First-principles data

When VCrFeSi [F-43m, cubic] is calculated with PBEsol, the wavenumber of the lowest-lying optical phonon at the Brillouin zone centre (negative if imaginary) is 227.9 cm⁻¹.